Computed values

pristine copper (111) substrate, surface Cu atom (bonded to 9 Cu, and to I of the adsorbate; level with the adsorbate-free surface's top heavy atom; one of 6 alike) beside intact adsorbed ZrI4, coverage 1.14 per nm² / r²SCAN on r²SCAN+rVV10 geometries / Cu Bader charge (ground state): 0.03 e / Bader charge on Cu in the core-hole state, including the charge of the hole: 0.54 e